Calculated properties

ωB97M-V//r2SCAN+rVV10 with a CCSD(T) cluster correction run on Si(100)-(2×1) passivated with one H per dimer atom (two per dimer), etch step (*Si)SiF3 + H2O(g) → *SiH + SiF3(OH)(g) (H2O breaking the last Si-Si back bond; once the site has reacted with 2 HF), periodic surface cell, 1.18 nm² in area (remark: not checked against measurements) finished: binding energy of the reactant on the surface before reaction (negative if bound) = -0.27 eV, ΔEr from isolated reactants to desorbed products = -1.17 eV, reaction energy from the separated reactants to the adsorbed products, before desorption = -1.54 eV, reaction energy of the product desorption step = 0.36 eV
PBEsol ΔSCF on r2SCAN+rVV10 geometries run on (101) face of alpha-cristobalite SiO₂ carrying 4.9 hydroxyls per square nanometre as single silanols, O atom (in Cl3GaHHfO2; bonded to H and Ga; accepting an H bond from O) of the adsorbed product of the step Ga-O-H* + HfCl4 → Ga-O-HfCl3* + HCl (earlier: GaMe3 binds at O-H and loses Me as CH4, then H2O replaces the grafted group's Me with OH, releasing CH4 (twice)), adsorbate coverage of 0.61 per nm² (remark: its lab check passed, but had no case like this; the product may have lower forms) finished: binding energy Eb of the oxygen 1s level with respect to the vacuum level of the surface without adsorbates (calibrated to one measured line) = 537.92 eV, O 1s CLS relative to the substrate component = -0.02 eV
r2SCAN+rVV10 run on HfO₂ (amorphous, initially bare) after HF adsorption to a surface coverage of 7.5 per square nanometer, removal of one surface atom as HfF4(g), periodic surface cell, 1.20 nm² in area (remark: not checked against measurements; a rebuilt layer, which a real surface needn't reach; an upper bound; one patch of a glass that a learned potential made) finished: energy of removal at the most favourable site found, using surface ligands where any are needed = 3.99 eV
r2SCAN run on low-density amorphous InGaZnO₄ (4.75 g/cm³), O atom (bonded to 1 In, 2 Ga and 1 Zn; 2.88 Å from the defect) at an O vacancy holding one H (charge +1; as H on metal; the missing O was bonded to 2 Ga and 1 Zn; nearest metals Zn at 2.0 Å, Ga at 2.5 Å, Ga at 3.3 Å, In at 3.6 Å and In at 3.7 Å) (remark: such values missed their lab check; a learned potential made the glass; includes a lasting rearrangement of the glass) finished: ¹⁷O quadrupole coupling C_Q (eQV_zz/h) = 1.15 MHz, EFG asymmetry parameter η = 0.16
RPBE run on 6-atom Al cluster on TiN(111) capped by 1 ML O occupying the N sites of the following layer, unreacted with the surface (remark: the same calculation in r2SCAN+rVV10 missed its lab check; a larger cell may hold a lower, longer shape; an idealized termination; the flat form isn't level) finished: energy of the heaped or upright form less the flat-lying form = -0.28 eV
r2SCAN+rVV10 run on clean (0001) surface of ruthenium, N atom (bonded to 2 C and Mo, and to Ru of the surface; one of 3 alike) of intact adsorbed Mo(NMe2)4, adsorbate coverage of 0.99 per nm² finished: distance from N to its nearest bonded C neighbour = 1.46 Å, N-C bond length (max) = 1.47 Å, length of the N–Mo bond = 2.06 Å, length of the N-Ru bond to the substrate = 2.13 Å, vertical position with respect to the top non-H surface atom prior to adsorption = 2.3 Å
rev-vdW-DF2 on r2SCAN+rVV10 geometries run on one Ir adatom on freestanding perfect h-BN monolayer with the in-plane lattice expanded by 2% biaxially (remark: not checked against measurements; assumes that the spin changes freely) finished: penetration barrier through the sheet from the landing site = 3.98 eV
ωB97M-V//r2SCAN+rVV10 run on β-Si₃N₄ (0001) surface with NH₂ and NH densities of 6.0 and 6.0 nm⁻², respectively, reaction N-WF5* + NH3 → N-WF4(NH2)* + HF (co-reactant's ligand exchange; following N-H* + WF6 → N-WF5* + HF; the grafted W is bonded to one N of the surface; one surface proton has also moved), slab model with a 1.50 nm² lateral cell (remark: not checked against measurements) finished: pre-reaction adsorption energy, negative when bound = -0.49 eV, reaction energy after desorption of the gaseous product, relative to the separated reactants = 0.63 eV, E_rxn at the most stable site found (separated products vs. separated reactants) = 0.53 eV, reaction energy from separated reactants to adsorbed products, before desorption = 0.11 eV, E_des (product) = 0.51 eV